Computed values

compound & space group & system & functional & result \\
\hline
PSe2 & C2 & - & HSE06 & calculated band gap 1.7 eV \\
orthorhombic AcSn$_{5}$ & #71 & (114)-oriented surface & r²SCAN & work function φ 3.6 eV \\
tetragonal In$_{3}$GaSb$_{4}$ & #121 & - & r²SCAN & ε$_{∞}$ (r2SCAN) 16.14 \\
trigonal Mg$_{2}$TiN$_{2}$ & #164 & - & r2SCAN+rVV10 & modulus of rigidity (G) 73 GPa; elastic modulus (E) 185 GPa \\
orthorhombic VWO$_{4}$ & #60 & (001)-oriented surface & RPBE & RPBE adsorption energy of H 0.08 eV; RPBE adsorption energy of N 0.61 eV; RPBE adsorption energy of H relative to that of N -0.53 eV \\
rhombohedral CrGeTe$_{3}$ & #148 & scheme: MBD-FI, parts: layers & HSE06+MBD-FI (on r2SCAN+rVV10's structures) & HSE06 exfoliation energy per unit area with many-body dispersion (MBD-FI) 16.4 meV Å⁻² \\
triclinic NiAl$_{8}$Si$_{7}$O$_{28}$ & #1 & - & r²SCAN & mass density 3.25 g/cc; energy relative to competing phases 62 meV atom⁻¹; E$_{coh}$ per atom 6.26 eV atom⁻¹ \\
tetragonal CaPbTe$_{2}$ & #123 & - & r2SCAN+rVV10 & formation energy -1.2 eV atom⁻¹ \\
Sr2Pb3O8 & C2/m & (100) surface & DD-RSH-CAM, as a correction to r2SCAN & ionization energy (IE) calculated with the DD-RSH-CAM hybrid functional 5.39 eV; E$_{vac}$ − E$_{CBM}$ (DD-RSH-CAM) 1.72 eV \\
monoclinic InTe$_{5}$ & #8 & (11$\bar{2}$)-oriented surface & r2SCAN+rVV10 & surface energy γ 0.3 J m⁻² \\
CuAl7Ti8N16 & P-1 & - & r²SCAN & maximum local magnetic moment 0.20 μB; μ_0M_s 0.00 T; absolute value of the spin polarization at E$_{F}$ 0.00 %; ferromagnetic stabilization energy relative to the lowest competing magnetic order -5 meV per magnetic atom \\
monoclinic LaAsP$_{4}$ & #11 & - & r2SCAN+rVV10 & formation energy -0.7 eV atom⁻¹ \\